DFT results

Compound  System  Theory  Remark  Hf 4f7/2 core ionization energy (relative to the vacuum level of the surface with no adsorbate, calibrated using one experimental peak) [eV]
(-111)-oriented monoclinic HfO2 after surface hydroxylation (2.3 × 10¹⁴ terminal and 2.3 × 10¹⁴ bridging OH groups/cm²)  surface Hf atom (bonded to 7 O; 1.8 Å below the adsorbate-free surface's top heavy atom) beside reacted EtCOOH (split into C3H5O2 (on Hf) and H (on O)), coverage 0.76 × 10¹⁴ cm⁻²  HSE06 ΔSCF on r²SCAN+rVV10 geometries  its lab check passed, but had no case like this; its calibration, in a metal, may not carry over; other products may be lower; less sure for a transition metal in a compound  21.49
amorphous SiO2 with 4.1 OH per nm²  Hf atom (bonded to 4 O, and to O of the surface) of intact adsorbed Hf(OMe)4, coverage 0.69 per nm²  r²SCAN ΔSCF on r²SCAN+rVV10 geometries  its lab check passed, but had no case like this; one small patch, and a learned potential made the glass; the surface is metastable, as it has a lower form; its calibration, in a metal, may not carry over; less sure for a transition metal in a compound  21.99
clean β-Si3N4(0001) surface  Hf atom (in C9H24HfN3; bonded to 3 N, H and 2 C, and to N of the surface) of the adsorbed product of the step Hf(NEtMe)4 → Hf(NEtMe)3* + NEtMe*, coverage 0.67 × 10¹⁴ cm⁻²  PBEsol ΔSCF on r²SCAN+rVV10 geometries  its lab check passed, but had no case like this; the surface is metastable, as it has a lower form; its calibration, in a metal, may not carry over; the product may have lower forms; less sure, as electrons probably drifted into a level that the hole pulls down; less sure for a transition metal in a compound  22.35
adsorbate-free Si(100) with buckled Si-Si dimers in a p(2×2) arrangement  Hf atom (bonded to 4 Cl, and to 2 Si of the surface) of intact adsorbed HfCl4, coverage 0.85 × 10¹⁴ cm⁻²  PBEsol ΔSCF on r²SCAN+rVV10 geometries  its lab check passed, but had no case like this; its calibration, in a metal, may not carry over; at best metastable, as a reacted form is lower; less sure, as electrons probably drifted into a level that the hole pulls down; less sure for a transition metal in a compound  21.79